DFT results

CsCaI3 in Cmcm, on the lattice of CsPbI3
functional: DFT (r2SCAN)
⟨dNN⟩: 3.346 Å
average distance from the Ca site to its 6 nearest neighbors: 3.199 Å